DFT results

Si2H6(ads) → SiH3SiH2(ads) + H(ads) on MoSi2(112) (tetragonal, Si termination, F precoverage 16.9 nm⁻²), 1.24 nm² cell
functional: harmonic transition-state theory on RPBE//rev-vdW-DF2
remark: the surface itself rearranges; the layer has a lower arrangement that the search missed; the layer rearranges into a higher form than its reference, and a lower one may exist; may include a further rebuilding of the surface; the reactant is unbound in this method, so this means little
log₁₀ of the forward rate constant kf (s⁻¹) at 200 °C: -8.6
log₁₀ of the forward rate constant kf (s⁻¹) at 300 °C: -5.1
log₁₀ of the forward rate constant kf (s⁻¹) at 400 °C: -2.7

aluminium arsenide, interstitial Ru (Ru_i) diffusion, path: the lowest for long-range travel, charge 0
functional: DFT (PBEsol)
remark: not checked against measurements
migration barrier: 1.35 eV
migration volume ΔVm = ∂Em/∂P: 8.2 Å^3
strain derivative of the migration barrier for biaxial strain in the (001) plane (tensile positive), minimum over orientations: -83 meV/%
rate of change of the diffusion barrier with equibiaxial tensile strain in the (001) plane, highest value over orientations: -9 meV/%
(∂Em/∂ε)_min over orientations, uniaxial stress along [110], tension positive: -42 meV/%
maximum strain derivative of the migration barrier over orientations, uniaxial stress along [110] (tensile strain positive): 7 meV/%

m-HfO2(010) between Pt(111) electrodes, O atom (bonded to 3 Hf at 2.02 to 2.22 Å; 2.6 Å from the defect's centre; 3.7 Å into the monoclinic HfO2(010) from the electrode's outer plane) at interstitial O (1.9 Å into the monoclinic HfO2(010) from the electrode's outer plane) in a stack
functional: LAK ΔSCF on r²SCAN geometries
remark: atoms' shifts narrowly missed their lab check; one small model of the interface
XPS binding-energy shift of O 1s from the same atom's defect-free value: -0.32 eV

bismuth–nitrogen-vacancy complex, with bismuth on the boron sublattice, in a free-standing hexagonal BN monolayer
functional: hybrid DFT (HSE06)
remark: depends on the cell's size; not checked against measurements
formation energy when neutral (from solid Bi, α-B and N2 gas): 9.77 eV

dissociation of adsorbed N(CH3)2 into adsorbed CH3NCH2 and H on the N-covered, Si-terminated Mo3Si(110) surface (14.8 N nm⁻²), 1.35 nm² cell
functional: harmonic transition-state theory on optB88-vdW//rev-vdW-DF2
remark: the same calculation in rev-vdW-DF2 missed its lab check on clean surfaces' barriers; the surface itself rearranges; the layer rearranges into a lower form than its reference; the layer has a lower arrangement that the search missed; counts from the reactant's rearranged layer; may include a further rebuilding of the surface
log₁₀ of the forward rate constant kf (s⁻¹) at 200 °C: 1.4
log₁₀ of the forward rate constant kf (s⁻¹) at 300 °C: 3.3
log₁₀ of the forward rate constant kf (s⁻¹) at 400 °C: 4.7

V_O in a-In-Ga-Zn-O (In:Ga:Zn = 5:1:6)
functional: DD-PBE0
remark: a learned potential made the glass; leaves out levels buried in the valence band; some of its traps are shallow in r2SCAN, and may ionise in a larger cell
σ of the occupied KS defect level over sites, charge 0: 0.38 eV

hydroxylated monoclinic-phase HfO2(-111) at 2.3 terminal plus 2.3 bridging OH per nm², reaction O-H* + BH3 → O-BH2* + H2 (first ligand exchange), 1.31 nm² cell
functional: HSE06-D3(BJ)//r²SCAN+rVV10
remark: r2SCAN+rVV10 missed its lab check on barriers; other bonds change too
activation energy from the adsorbed state: 0.89 eV
E(TS) − E(separated reactants): -1.22 eV
activation barrier for the reverse reaction, starting from the adsorbed products: 1.21 eV

elementary step CH2N* + * → CH2* + N* on Pt(111)
functional: harmonic transition-state theory on RPBE//rev-vdW-DF2
log₁₀ of the forward rate constant kf (s⁻¹) at 200 °C: -4.2
log₁₀ of the forward rate constant kf (s⁻¹) at 300 °C: -1.1
log₁₀ of the forward rate constant kf (s⁻¹) at 400 °C: 1.0
log10 of the reverse rate constant in s⁻¹ at 300 °C, per site at unit coverages: 0.3

the reaction Rh(cod)(Cp)* → Rh(cyclo[CCHCHCHCH])(cod)* + H* on Rh(211) precovered with 7.3 CO per nm², 1.78 nm² cell, cod: 1,5-cyclooctadiene
functional: rev-vdW-DF2
remark: this method missed its lab check on clean surfaces' barriers; an adsorbate's ring lies on the surface, and has nearly left its metal
energy barrier for the surface reaction from the adsorbed initial state: 1.05 eV

single carbon atom on the (110) face of silver
functional: r²SCAN+rVV10
remark: not checked against measurements; the adatom is metastable, as it's lower once it enters or rearranges the surface
ΔE_ads from the free atom (negative = exothermic): -3.650 eV

zinc-blende GaAs (F-43m), Ga on As's site next to S on As's site, charge 0, spin 1/2, about C1 symmetry, nucleus: As with 4 Ga at 2.45 to 2.49 Å, 3.94 Å from the atom with the most spin
functional: PBEsol on HSE06 geometries
remark: sensitive to the k-mesh; the sign means little, as η is near 1
⁷⁵As nuclear quadrupole coupling constant: -18.6 MHz

magnesium aluminium oxide (Fd-3m), cleavage on the (311) plane, spinel structure, a cut that shares one atomic plane's atoms between the two sides, with O outermost on both sides
functional: DFT (r2SCAN)
remark: this cut was chosen for its relaxed work, and a flat one may break fewer bonds; on a k-mesh that may miss the band edges
theoretical band-gap energy at an unrelaxed cleavage opening of 1.05 Å: 3.21 eV
theoretical band-gap energy at an unrelaxed cleavage opening of 1.4 Å: 2.31 eV
theoretical band-gap energy at an unrelaxed cleavage opening of 1.9 Å: 1.23 eV
theoretical band-gap energy at an unrelaxed cleavage opening of 2.6 Å: 0.17 eV
theoretical band-gap energy at an unrelaxed cleavage opening of 3.6 Å: 0.00 eV

3C-carborundum (F-43m), interstitial Mn atom (Mn_i), charge +2, 5 unpaired electrons, no free-carrier scattering
functional: PBEsol (partly with r²SCAN force constants) + T-matrix and Boltzmann transport
remark: the same calculation in r2SCAN missed its lab check on dopants that give free carriers; the defect's scattering is probably a little low; leaves out scattering by the defect's spin or reorientation; may not be converged in the phonon mesh
lattice thermal conductivity κL (300 K, 1e17 defects/cm³): 481 W m⁻¹ K⁻¹
phonon thermal conductivity at 300 K and a defect density of 1 × 10¹⁸ cm⁻³: 470 W m⁻¹ K⁻¹
lattice heat conductivity for 1 × 10¹⁹ defects per cubic centimeter at 300 K: 389 W m⁻¹ K⁻¹
κph (T = 300 K, N_def = 1 × 10²⁰ cm⁻³): 210 W m⁻¹ K⁻¹

reaction MoH2Cp2* + H* → MoH2(Cp)* + CpH* on Mo(110) precovered with 11.4 H per nm², 1.75 nm² cell
functional: harmonic transition-state theory on RPBE//rev-vdW-DF2
remark: an adsorbate's ring lies on the surface, and has nearly left its metal; an adsorbed state may be short-lived; the barrier may be far too high, as the path may not begin at the reactant's lowest pose; the barrier may be too low, as DFT didn't follow the whole path; DFT didn't follow the whole path; may be too fast, as any rise to the separated fragments isn't counted
common logarithm of the rate constant of the forward reaction in s⁻¹ per site, at 200 °C and unit coverages: -7.2
common logarithm of the rate constant of the forward reaction in s⁻¹ per site, at 300 °C and unit coverages: -3.6
common logarithm of the rate constant of the forward reaction in s⁻¹ per site, at 400 °C and unit coverages: -1.1

rutile titanium(IV) oxide (P42/mnm), Ir dopant on a Ti site (Ir_Ti), charge 0, spin 1/2, about C2h symmetry, nucleus: O with 3 Ti at 1.94 to 1.99 Å, 4.08 Å from the atom with the most spin, mean of 4 alike
functional: hybrid DFT (HSE06)
¹⁷O A_iso: -0.65 MHz
anisotropic part b of the ¹⁷O hyperfine interaction (A∥ = a_iso + 2b): -0.60 MHz
¹⁷O quadrupole coupling constant: 1.70 MHz
ηQ: 0.87
Voronoi spin population of the atom: 0.003 electrons
p-orbital spin population in the atom's PAW sphere: 0.002 electrons

Zn substituting for Al at the coincidence interface of Al-terminated θ-CuAl2(001) with TiN(001), one solute atom per 0.72 nm², matched at 1:4 surface cells, rotated by 0°, TiN strained by 0.3% and 0.3%
functional: RPBE
remark: not checked against measurements; an idealized interface, with no sites tried inside the TiN
impurity segregation energy at the most favourable site with respect to a substitutional lattice site in bulk CuAl2 (negative = exothermic): 0.00 eV